Ti2Ta3NbMn6 (I4mm) was studied in GAM (remark: doubtful: it includes the strain energy of another functional's geometry), where its formation energy referenced to the P4/mmm phases of TiNb₂Mn₃ and TiTa₂Mn₃ equals 0.802 meV per atom.
Within GAM, Ti₂TaNb₃Mn₆ (I4mm) (remark: doubtful: it includes the strain energy of another functional's geometry) is found to have a formation energy referenced to the P4/mmm phases of TiNb₂Mn₃ and TiTa₂Mn₃ of 0.664 meV per atom.